At the r2SCAN level, BaHf4Se8 (space group R-3m) shows a mean atomic volume of 29.8 Å3/atom. At the r2SCAN+rVV10 level, SrCdSbH (space group P3m1, #156) shows a mean atomic volume of 23.6 Å3/atom. At the HSE06+D3 level, CdInAsS (space group R3m, #160) shows a mean atomic volume of 26.0 Å3/atom. At the r2SCAN level, MgGeTeO6 (space group P-31c, #163) shows a mean atomic volume of 10.8 Å3/atom.